Calculated properties

Q: What does HSE06 ΔSCF on r2SCAN+rVV10 geometries give for a Hf atom (bonded to 4 N, and to O of the surface) of intact adsorbed Hf(NEt2)4 on hydroxylated m-HfO2(-111) with terminal and bridging OH coverages of 2.3 and 2.3 nm⁻² (surface concentration Γ = 0.57 nm⁻²) (remark: its lab check passed, but had no case like this; its calibration, in a metal, may not carry over; at best metastable, as a reacted form is lower; less sure for a transition metal in a compound)?
A: The core-level Hf 4f7/2 binding energy (from the vacuum level of the adsorbate-free surface, calibrated to one measured line) is 19.87 eV.